Ir(111) with its terrace covered by 1.0 F per nm², etch step *IrF4 + *F → IrF5(g) (the Ir is an adatom, and takes F from the terrace), 1.02 nm^2 surface supercell / rev-vdW-DF2//r2SCAN+rVV10 (remark: not checked against measurements; other bonds change too; the open-shell product is less sure) / reaction energy including product desorption 3.61 eV / desorption energy of the volatile product 3.27 eV / energy to desorb the gaseous product from its lowest-energy adsorbed form found 3.45 eV
beta-Ga2O3 in C2/m, Au on Ga's site, octahedral Ga site, charge +2, no free-carrier scattering, averaged over directions / r2SCAN + T-matrix and Boltzmann transport (remark: this method missed its lab check on dopants that give free carriers; the defect's scattering is probably a little low) / phononic thermal conductivity at room temperature with 1 × 10¹⁷ defects per cubic centimeter 18.7 W/m-K / κ_lat(300 K) at a defect concentration of 1×10¹⁸ cm⁻³ 18.7 W/m-K / κ_L at room temperature with 1 × 10¹⁹ defects/cm³ 18.3 W/m-K / κ_latt(300 K) at a defect concentration of 1×10²⁰ cm⁻³ 15.7 W/m-K / 300 K lattice thermal conductivity at a defect density of 1E21 cm-3 8.55 W/m-K